r²SCAN predicts that tetragonal Y<sub>2</sub>Co<sub>5</sub>P<sub>2</sub> (space group P4/mmm, #123) has a density of 7.074 g/cm³, a mean distance to the nearest neighbour of 2.367 Å, a lattice constant a of 3.873 Å, a lattice constant c of 8.362 Å and a mean distance from the Co site to its first shell of neighbours of 2.534 Å.
r²SCAN predicts that monoclinic Cu<sub>2</sub>In (space group C2/m, #12) has a density of 8.923 g/cm³, a mean distance to the nearest neighbour of 2.567 Å, a lattice constant a of 9.900 Å, a lattice constant b of 3.043 Å, a lattice constant c of 6.394 Å and a β of the conventional cell of 110.8 °.
r²SCAN gives rhombohedral Y<sub>5</sub>Ti<sub>3</sub>Sb<sub>8</sub> (space group R-3m, #166) a density of 6.094 g/cm³, a mean distance to the nearest neighbour of 2.930 Å, a lattice constant a of 8.428 Å, a lattice constant c of 20.76 Å and a mean distance from the Ti site to its 6 nearest neighbours of 2.873 Å.
PBEsol predicts that orthorhombic Hf<sub>3</sub>Cr<sub>2</sub>In<sub>3</sub> (space group Immm, #71) (AFM, alternating (110) planes) has a density of 10.95 g/cm³ and a mean distance to the nearest neighbour of 2.808 Å.
r²SCAN gives orthorhombic Au<sub>4</sub>CdHgBr<sub>8</sub> (space group Amm2, #38) a density of 6.519 g/cm³.
r²SCAN gives hexagonal YAg<sub>2</sub>Sb (space group P6<sub>3</sub>/mmc, #194) a density of 7.877 g/cm³, a mean distance to the nearest neighbour of 2.864 Å, a lattice constant a of 4.692 Å, a lattice constant c of 9.428 Å and a mean distance from the Ag site to its 11 nearest neighbours of 3.079 Å.
PBEsol gives KAgC2 (space group P42/mmc) a density of 2.963 g/cm³, a mean distance to the nearest neighbour of 1.919 Å, a lattice constant a of 5.200 Å, a lattice constant c of 7.088 Å and a mean distance from the K site to its 8 nearest neighbours of 3.208 Å.
PBEsol gives tetragonal Na<sub>2</sub>TeO<sub>4</sub> (space group I4/mmm, #139) a density of 4.288 g/cm³, a mean distance to the nearest neighbour of 2.000 Å, a lattice constant a of 3.912 Å, a lattice constant c of 12.02 Å and a mean distance from the Na site to its 9 nearest neighbours of 2.691 Å. Measurements on Na2TeO4 (orthorhombic, Pbcn) find a density of 4.28 g/cm³ (measured density).
PBEsol gives Mn3Si (space group Fm-3m) (-0.5% biaxial strain in the (001) plane) (remark: doubtful) a density of 7.464 g/cm³, a mean distance to the nearest neighbour of 2.407 Å, a shortest distance from Si to its first shell of neighbours of 2.407 Å, a longest distance from Si to its first shell of neighbours of 2.407 Å and a strain normal to the (001) plane of 0.572 %. As measured, unstrained Mn3Si (low temperature form, Fm-3m) has a density of 6.71 g/cm³ (pycnometry).
r²SCAN predicts that ZrPdCuTl (space group F-43m) has a density of 11.05 g/cm³, a mean distance to the nearest neighbour of 2.833 Å, a lattice constant a of 6.542 Å and a mean distance from the Cu site to its 8 nearest neighbours of 2.833 Å.
r²SCAN+D3(BJ) predicts that monoclinic C<sub>10</sub>F<sub>4</sub>N<sub>4</sub>S<sub>4</sub> (space group P2<sub>1</sub>/c, #14) has a density of 2.023 g/cm³, a mean distance to the nearest neighbour of 1.395 Å, a lattice constant a of 5.907 Å, a lattice constant b of 5.519 Å, a lattice constant c of 19.67 Å and a β of the conventional cell of 103.2 °.
r²SCAN gives tetragonal Y<sub>4</sub>AlSb<sub>5</sub> (space group I4/m, #87) a density of 5.679 g/cm³, a mean distance to the nearest neighbour of 2.985 Å, a lattice constant a of 9.693 Å, a lattice constant c of 6.171 Å and a mean distance from the Al site to its 6 nearest neighbours of 2.969 Å.
r²SCAN predicts that orthorhombic Sn<sub>2</sub>C<sub>5</sub>Si (space group Pmm2, #25) has a density of 5.178 g/cm³, a mean distance to the nearest neighbour of 1.765 Å, a lattice constant a of 2.630 Å, a lattice constant b of 3.136 Å, a lattice constant c of 12.66 Å and a mean distance from the C site to its 4 nearest neighbours of 1.879 Å.
r²SCAN predicts that rhombohedral Sc<sub>4</sub>CdCu<sub>2</sub>Zn (space group R-3m, #166) has a density of 5.412 g/cm³, a mean distance to the nearest neighbour of 2.828 Å, a lattice constant a of 4.718 Å, a lattice constant c of 23.14 Å and a mean distance from the Cd site to its 8 nearest neighbours of 2.940 Å.
r²SCAN gives B5NAs2Sb2 (space group R3m) a density of 5.433 g/cm³, a mean distance to the nearest neighbour of 1.970 Å, a lattice constant a of 3.434 Å, a lattice constant c of 41.43 Å and a mean distance from the B site to its first shell of neighbours of 2.081 Å.
PBEsol gives RbYSe2 (space group R-3m) a density of 4.655 g/cm³, a mean distance to the nearest neighbour of 2.995 Å, a lattice constant a of 4.172 Å, a lattice constant c of 23.59 Å and a mean distance from the Y site to its 6 nearest neighbours of 2.865 Å.
r²SCAN gives Mn3Co4Ge (space group Cmcm) a density of 8.541 g/cm³, a mean distance to the nearest neighbour of 2.457 Å, a lattice constant a of 5.693 Å, a lattice constant b of 11.37 Å and a lattice constant c of 5.687 Å.
r²SCAN+rVV10 gives orthorhombic InAlS<sub>2</sub> (space group Pnma, #62) a density of 3.604 g/cm³, a mean distance to the nearest neighbour of 2.365 Å, a lattice constant a of 7.893 Å, a lattice constant b of 3.701 Å, a lattice constant c of 12.99 Å and a shortest distance from In to another atom of 2.841 Å.
PBEsol gives NbCo2Al5 (space group I4/mmm) a density of 5.316 g/cm³, a mean distance to the nearest neighbour of 2.472 Å, a lattice constant a of 3.887 Å, a lattice constant c of 14.30 Å and a mean distance from the Nb site to its 12 nearest neighbours of 2.828 Å.
r²SCAN predicts that SnGeS2 (space group P4/mmm) has a density of 4.790 g/cm³, a mean distance to the nearest neighbour of 2.807 Å, a lattice constant a of 3.972 Å, a lattice constant c of 5.614 Å and a mean distance from the S site to its 6 nearest neighbours of 2.808 Å.
r²SCAN+D3(BJ) gives triclinic SbF<sub>4</sub> (space group P1, #1) a density of 4.534 g/cm³, a mean distance to the nearest neighbour of 1.900 Å, a lattice constant a of 4.696 Å, a lattice constant b of 4.778 Å, a lattice constant c of 6.973 Å and a mean distance from the Sb site to its first shell of neighbours of 1.937 Å.
r²SCAN gives NaCdPbSb (space group F-43m) a density of 6.789 g/cm³, a mean distance to the nearest neighbour of 3.329 Å, a lattice constant a of 7.688 Å and a mean distance from the Cd site to its 8 nearest neighbours of 3.329 Å.
PBEsol predicts that ZrTi2Ta6 (space group C2/m) has a density of 13.18 g/cm³, a mean distance to the nearest neighbour of 2.784 Å, a lattice constant a of 9.904 Å, a lattice constant b of 4.650 Å, a lattice constant c of 7.157 Å and a β of the conventional cell of 103.3 °.
PBEsol gives monoclinic Au<sub>6</sub>In<sub>2</sub>Ge (space group C2/m, #12) a density of 14.88 g/cm³, a mean distance to the nearest neighbour of 2.831 Å, a lattice constant a of 4.934 Å, a lattice constant b of 15.68 Å, a lattice constant c of 4.912 Å and a β of the conventional cell of 119.4 °.